With SevenNet-l3i5 (machine-learned potential), we obtain for Ba4CaO5 (I4/m) an elastic constant C44 of 36.57 GPa, a highest zone-centre vibration of the computed cell of 319.1 cm⁻¹, a Poisson's ratio (Hill average) of 0.271, a longitudinal speed of sound in a polycrystal of 4.682 km/s, a transverse speed of sound in a polycrystal of 2.623 km/s and an elastic Debye temperature of 317.4 K.
With PBEsol, we obtain for B3AlP3Sb (Cm) a shear modulus (Hill average) of 89.83 GPa, a Young's modulus (Hill average) of 216.5 GPa, a Poisson's ratio (Hill average) of 0.205, a Vickers hardness (empirical estimate) of 13.56 GPa and a longitudinal speed of sound in a polycrystal of 8.013 km/s.
With MACE-MPA-0+D3(BJ) (machine-learned potential), we obtain for BaNbSbO6 (Cm) a bulk modulus of 77 GPa.
With r2SCAN+D3(BJ), we obtain for LaFBr2 (P63/mmc) (+0.75% uniaxial strain along [11-20]) an energy relative to the unstrained cell of 0.342 meV/atom and a uniaxial stress, positive in tension of 0.540 GPa.
Calculations on Mg3BN3 (P4/mmm) (+1.2% shear strain between [110] and [001]) with PBEsol yield a calculated band gap of 0.2 eV.
Calculations on ordered LaRuSi0.75Ge0.25 (I4mm) (at 1.5 GPa) with HSE06 (remark: without LO-TO splitting) yield a highest zone-center phonon of 364 cm-1.
With r2SCAN, we obtain for ordered K0.5Na1.5CuAs (Pm) a volume of 23 Å³/atom.
With SG4, we obtain for CdY2Ag (P4/mmm) a calculated band gap of 0.0 eV.
With PET-OMAD-S (machine-learned potential), we obtain for Cd3BiBr2Cl (Pm) a shear modulus (Hill average) of 7.49 GPa, a Young's modulus (Hill average) of 19.62 GPa, a Poisson's ratio (Hill average) of 0.309, a longitudinal speed of sound in a polycrystal of 2.402 km/s, a transverse speed of sound in a polycrystal of 1.262 km/s and an elastic Debye temperature of 125.7 K.
With PBEsol, we obtain for BaPtZn2 (R-3m) an elastic Debye temperature of 173.8 K.
Calculations on CsZnSbBrCl5 (P1) with r2SCAN yield a density of 3.093 g/cm³, a mean distance to the nearest neighbour of 2.606 Å, a lattice constant a of 6.575 Å, a lattice constant b of 6.841 Å, a lattice constant c of 7.865 Å and a mean distance from Cl to its 2 nearest neighbours of 2.570 Å.
Calculations on Tl2MoO2S2 (C2/c) with PBEsol yield a static dielectric constant of 19.